First-principles data

BaSn2O3 in C2/c, at 2 GPa / DD-RSH-CAM / calculated smallest direct gap 2.500 eV
strontium molybdenum trioxide in Imma, (001) biaxial strain, ε = +0.8% / PET-OMAD-S (machine-learned potential) / energy relative to the unstrained cell 1.222 meV/atom / mean in-plane stress, positive in tension 2.082 GPa
Sc$_6$TeSe in Amm2 / HSE06 / density of states within about 0.2 eV of the Fermi level 0.775 states/eV per atom
barium magnesium copper arsenide (Ba$_3$Mg$_2$Cu$_2$As$_4$) in P$\bar{3}$m1 / PBEsol (remark: without LO-TO splitting) / highest zone-center phonon 281 cm-1